Compound; Space group; Case; Functional; Mean outward shift of the defect site's first shell of neighbours [Å]; Largest shift of a host atom [Å]
ordered W0.5Mo0.5S0.5Te1.5; P3m1; neutral S vacancy defect (Vac_S), 24-site supercell; rVV10; -0.031; 0.047
Sr2HfTiO6; I4/m; neutral Ti vacancy, 40-atom cell; DFT (PBEsol); 0.083; 0.153
In2GaAs3; I-4m2; neutral Ga vacancy defect (Vac_Ga), 30-site supercell; DFT (PBEsol); -0.262; 0.275
ordered MoS1.25Se0.75; P3m1; neutral Se vacancy defect (Vac_Se) (site 2 of 3), 36-site supercell; PBE+D3(BJ); -0.029; 0.031
Si2CGe; R3m; neutral C-on-Ge antisite (C_Ge), +0.5% biaxial epitaxial strain on (0001) (ordered-phase indexing), 28-atom simulation cell; DFT (PBE); -0.315; 0.324
ordered Hf0.6Zr0.4N; C2/m; neutral N vacancy defect (Vac_N) (next to 3 Hf and 3 Zr), 30-site supercell; DFT (PBE); 0.043; 0.054
TiSn3S8; R-3m; neutral S vacancy defect (Vac_S) (next to 3 Sn), 24-site supercell; DFT (PBEsol); 0.054; 0.530
ZrTi2SnTe8; P2/m; neutral Ti-on-Te antisite (next to 2 Ti and 1 Zr), 24-atom cell; PBE+D3(BJ); -0.093; 0.743
BAlAsSb; Pmm2; neutral Sb-on-As antisite, 32-atom cell; DFT (PBEsol); 0.153; 0.171
Zr2CN; P4/mmm; neutral Zr vacancy defect (Vac_Zr) (next to 2 C and 4 N), 32-site supercell; r2SCAN meta-GGA; 0.124; 0.129
ordered Hf0.5Zr0.5O2; Pc; neutral Zr vacancy defect (Vac_Zr), 24-site supercell; DFT (PBEsol); 0.244; 0.860
Cd2Zn4Se3Te3; P3m1; neutral Zn vacancy (site 2 of 4), 36-atom cell; DFT (PBEsol); -0.217; 0.287